Calculated properties

Formula, Symmetry, System, Functional, Remark, Result
oxidation of the Ga–Sb bond in the GaSb cluster model Ga(OH)2(H2O)-SbH2 by H2O2 in aqueous solution, -, "3 extra explicit H2O, [etchant] = 1 M, multistep oxidation pathway", ωB97M-V/SMD//B3LYP-D4, this method missed its lab check; includes the metal's uptake of water; the metal may hold too few waters, "Gibbs energy of the first transition state relative to the separated reactants (Ga-O forms, Ga-O breaks and 3 H transfers, 25 °C) 47.0 kJ/mol"
cubic TaC (tantalum monocarbide), Fm-3m, "vacancy-mediated rhodium diffusion, C-site species + V_C pair, chemical-potential range cut off by elemental precipitation or spontaneous vacancies, stability against other compounds not imposed", r2SCAN, this method missed its lab check; diffusion in real samples may be far faster, activation energy for diffusion including vacancy formation in the tantalum-rich limit 2.99 eV; activation energy for diffusion including vacancy formation in the carbon-rich limit 3.62 eV
BAs (F-43m) with Mg replacing 1.56% of the B atoms (5.7×10²⁰ cm⁻³), -, "periodic charge-neutral doping, pristine r2SCAN lattice constants", r2SCAN, not checked against measurements, average linear lattice expansion if the cell were free to relax 0.380 %; (Δa/a)/N_dopant 6.66 Å3; theoretical band gap change due to dopant-induced lattice strain alone 0.012 eV
V_O defect in the interface region of a-ZrO2 on a-Al2O3, -, "3-coordinated site (all Al) in amorphous Al2O3, 1.9 Å away from interface 1", HSE06, one site in one model; this method missed its lab check, "one third of the trace of the 27Al hyperfine tensor A, atom with the most spin, charge state +1 422.4 MHz"
bare TiN(100), -, "ordered monolayer of the thiol C11H22S (R-SH → RS* + ½ H2, R = undec-10-enyl), 4.48 molecules per nm², 2 per cell", rev-vdW-DF2, this kind of calculation missed its lab check; such tilts were far too large, average tail tilt angle from the surface normal 35.5 deg
the reaction CO* → C* + O* on Rh(211) precovered with 5.6 C per nm², -, 1.07 nm² cell, harmonic transition-state theory on optB88-vdW//rev-vdW-DF2, the same calculation in rev-vdW-DF2 missed its lab check on clean surfaces' barriers; the layer has a lower arrangement that the search missed; the layer rearranges into a lower form than its reference, "log10 of the probability of reaction per impinging gas molecule at 300 °C, provided the layer does not block it -10.1"
a-GaZnO (Ga:Zn = 1:1), -, "O atom (bonded to 2 Ga and 2 Zn; 3.93 Å from the defect) at interstitial H (charge -1; as H on metal; nearest metals Zn at 1.6 Å, Zn at 1.8 Å, Ga at 3.1 Å, Ga at 3.2 Å and Zn at 3.3 Å)", LAK on r2SCAN geometries, such values missed their lab check; a learned potential made the glass; usually not the lowest form at this charge, ¹⁷O C_Q 3.18 MHz
O vacancy close to the Ge(111)/GeO2 interface, -, "2-coordinated site (all Ge) in amorphous GeO2, 3.0 Å away from interface 1", r2SCAN, one site in one model; not converged with the cell's size; the same calculation in HSE06 missed its lab check, effective correlation energy U for defect charge q = +1 -1.70 eV
gaseous Rh(iPr-amd)(C2H4), -, "name: (N,N'-diisopropylacetamidinato)(ethylene)rhodium", B2GP-PLYP-D3(BJ)//ωB97X-D3(BJ), not checked against measurements, adiabatic IE 6.46 eV; vertical electron affinity EA_v 0.29 eV; adiabatic EA 0.86 eV; vertical electron detachment energy of the anion 1.79 eV
gas-phase ligand exchange Co(acac)2 + SiH2I2 → Co(acac)I + SiH2IOC(CH3)(CHC(CH3)(O)), -, acac: acetylacetonate, ωB97M-V//ωB97X-D3(BJ), not checked against measurements, "H(TS) − H(separated reactants) at 298 K, quartet path, step 1 of 2 -2.6 kJ mol⁻¹"
HfZrO4 (HZO), Pc, "Cr_Hf center, overall spin moment 2 μB when the defect charge is 0, 3 μB when it is -1", HSE06, -, acceptor ionization energy (0/−) 1.66 eV; charge-state transition level (0/−) under the CBM 3.96 eV
W on Ga's site with added H near the interface of amorphous Al2O3 on β-Ga2O3(-201), -, 0.3 Å into β-Ga2O3 from interface 1, r2SCAN, one site in one model; the passivant doesn't stay bonded at the defect; not checked against measurements, binding energy (positive if bound) relative to interstitial H 4.3 Å into the β-Ga2O3 (Fermi level at the VBM of β-Ga2O3) -0.22 eV; binding energy (positive if bound) relative to interstitial H 4.3 Å into the β-Ga2O3 (Fermi level at mid-gap of β-Ga2O3) -0.22 eV
gas-phase reaction [Cd(OMe)2]2 → 2 Cd(OMe)2, -, -, a collision-limit estimate on ωB97M-V//PBE0-D3(BJ), not checked against measurements, log₁₀ of the upper-bound high-pressure-limit rate coefficient in s⁻¹ at 200 °C 1.1
solid Pb(C9H16NS2)2 (C9H16NS2 has SMILES CCN(C(=S)[S-])C1CCCCC1), -, "P-1 phase, molecular solid, 2 formula units in each primitive cell", r2SCAN+rVV10//rev-vdW-DF2, the same calculation in rev-vdW-DF2 missed its lab check on differences between like compounds, vibrationless sublimation energy Δ_subE at 0 K 202.1 kJ mol⁻¹; enthalpy of sublimation at 298 K 199.8 kJ mol⁻¹
the reaction SiH* → H* + Si* on Si-terminated Mo3Si(110) precovered with 14.8 Si per nm², -, 1.35 nm² cell, harmonic transition-state theory on rev-vdW-DF2, this method missed its lab check on clean surfaces' barriers; the surface itself rearranges; the layer has a lower arrangement that the search missed, "log10(k_rev/s⁻¹) at 300 °C, per site at unit coverages 6.9"
cubic RuAl (ruthenium aluminide), Pm-3m, "vacancy-mediated rhenium diffusion, begun from Re on an Ru site and an Ru vacancy, lowest pair configuration with Re relocated to an Al site", RPBE on r2SCAN geometries, not checked against measurements; an upper bound; activation energies built on it missed their lab check, "migration barrier in all three dimensions 2.15 eV; peak energy of the highest impurity–vacancy exchange step, measured from the most strongly bound impurity–vacancy pair 2.04 eV"
wurtzite gallium(III) nitride, P6_3mc, "Pt_Ga center, charge +1, spin 1, about Cs symmetry, nucleus: Ga with 4 N at 1.93 to 1.99 Å, 3.24 Å from the atom with the most spin, mean of 2 alike", r2SCAN on HSE06 geometries, the ground state is unsure; the isotropic part lacks core polarization; in a test radical the isotropic part was over 25% off the all-electron value, A_iso(⁶⁹Ga) 14.9 MHz; anisotropic part (A∥ − a_iso)/2 of the ⁶⁹Ga hyperfine interaction 2.14 MHz
MgZn7Se8, F-43m, "Sn on Zn's site, an ordered alloy, on the 4b site with 4 Se neighbours at a mean 2.47 Å", r2SCAN with HSE06 band edges, such peaks were too low in GaN, luminescence band maximum for radiative capture of an electron by the defect with charge +2 0.83 eV
amorphous In-Ga-Zn oxide (In:Ga:Zn = 4:2:3), -, "O atom (bonded to 2 In and 1 Ga; 2.58 Å from the defect) at an O vacancy with one H 2.2 Å away (charge -1; as H on metal; the missing O was bonded to 1 In, 1 Ga and 2 Zn; the metals nearest to the vacant site are Zn at 1.4 Å, Ga at 1.5 Å, Zn at 2.0 Å, In at 2.4 Å and Zn at 3.4 Å)", HSE06 on r2SCAN geometries, "such values missed their lab check; a learned potential made the glass; it may ionize in a larger cell; metals trap two of the electrons, and in HSE06 such forms are almost never as stable as charge +1", ¹⁷O C_Q 4.50 MHz
"slab model of the monoclinic HfO2 (001) surface (P21/c, free-standing, 6 cation layers)", -, "2x1 cell, bare film, Lu-doped at 2 Hf sites with 1 O vacancy, cell area 53 Å², dopants in the 2nd cation layer", r2SCAN on r2SCAN+rVV10 geometries, not checked against measurements; includes a move of the O vacancy to the surface, Lu solution energy with bixbyite Lu2O3 as source and monoclinic HfO2 as sink 0.340 eV per Lu; change in the vacuum level difference across the slab relative to the undoped slab (surface closer to the dopants minus surface farther away) -1.08 eV
"amorphous Si2N2O surface bearing 1.7 NH2, 3.4 OH and 3.4 NH nm⁻²", -, "C atom (bonded to 3 H and C) of intact adsorbed butanal, adsorption density 0.85 nm⁻²", r2SCAN on r2SCAN+rVV10 geometries, "one small patch, and a learned potential made the glass; the surface is metastable, as it has a lower form", "Bader atomic charge q(C) in the electronic ground state 0.03 e; final-state Bader charge of C, including the core-hole charge -1.07 e; adsorbate's uptake of Bader electrons in response to core ionisation (overstates the charge transfer) 0.11"
luzonite Ga3AlAs4, P-43m, "Rh on Al's site, an ordered alloy", r2SCAN with HSE06 band edges, less sure for a partly filled d or f shell; a charge may not be stable; a lower state may be missing, charge-state transition level (2+/+) referenced to the VBM 0.17 eV; charge-state transition level (2+/+) under the CBM 1.50 eV
a-GaZnO (Ga:Zn = 5:1), -, "Zn atom (bonded to 4 O; 3.45 Å from the defect) at an O vacancy (charge 0; the missing O was bonded to 2 Ga and 1 Zn; nearest metals Ga at 1.3 Å, Zn at 1.8 Å, Ga at 2.4 Å, Ga at 2.9 Å and Zn at 3.5 Å)", r2SCAN, not checked against measurements; a learned potential made the glass; with the core hole its sign may differ, Zn 1s XPS binding energy shift (initial-state approximation) referenced to the mean of all Zn sites in the defect-free film -0.17 eV; change in the atom's initial-state Zn 1s binding energy on introducing the defect 0.30 eV
charge-compensated Tm-doped tetragonal HfO2 (P42/nmc) with Tm on 6.25% of cation sites and vacancies on 1.56% of O sites, -, "σ = 0, single SQS configuration, Hf30Tm2O63", HSE06, "not checked against measurements; the tetragonal cell is distorted, and is tetragonal only on average; 4f levels left out", theoretical band-gap energy (counting any defect levels) 6.04 eV